| Crystal | Space group | Method | Result |
|---|---|---|---|
| hexagonal CaNi2Zn9 | No. 191 | r²SCAN | ε″ (interband, 3 eV) 15; ε″ (interband, 5 eV) 5.7 |
| tetragonal Ca4LaIn5 | No. 123 | r²SCAN | ε″ (interband, 3 eV) 8.1; ε″ (interband, 5 eV) 4.7 |
| monoclinic Pd8Cu2Te | No. 12 | r²SCAN | ε″ (interband, 3 eV) 10; ε″ (interband, 5 eV) 5.8 |
| Zr2CoGa3 | P63/mmc | r²SCAN | ε″ (interband, 3 eV) 17; ε″ (interband, 5 eV) 14 |
| orthorhombic DyVB4 | No. 55 | r²SCAN | ε″ (interband, 0.5 eV) 38; ε″ (interband, 0.75 eV) 29; ε″ (interband, 1 eV) 28; ε″ (interband, 1.25 eV) 24; ε″ (interband, 1.5 eV) 20; ε″ (interband, 2 eV) 17 |
| tetragonal Ca2Ir4ZnSi3 | No. 115 | r²SCAN | ε″ (interband, 3 eV) 11; ε″ (interband, 5 eV) 5.7 |
| tetragonal La2NiRhBi4 | No. 115 | r²SCAN+rVV10 | ε″ (interband, 0.5 eV) 118; ε″ (interband, 0.75 eV) 52; ε″ (interband, 1 eV) 22; ε″ (interband, 1.25 eV) 14; ε″ (interband, 1.5 eV) 12; ε″ (interband, 2 eV) 11 |
| cubic ZrNi2Zn | No. 225 | r²SCAN | ε″ (interband, 0.5 eV) 85; ε″ (interband, 0.75 eV) 62; ε″ (interband, 1 eV) 18; ε″ (interband, 1.25 eV) 9.1; ε″ (interband, 1.5 eV) 7.7; ε″ (interband, 2 eV) 18 |